Simulation summary

* Ti<sub>3</sub>SiN (Cmcm, No. 63): r2SCAN meta-GGA highest vibration at Γ, without the longitudinal shift 605 cm⁻¹
* Zr<sub>5</sub>NbC<sub>5</sub> (C2/m, No. 12): r2SCAN meta-GGA highest vibration at Γ, without the longitudinal shift 604 cm⁻¹
* InTi<sub>4</sub>N<sub>3</sub> (P6<sub>3</sub>/mmc, No. 194): r2SCAN meta-GGA highest vibration at Γ, without the longitudinal shift 594 cm⁻¹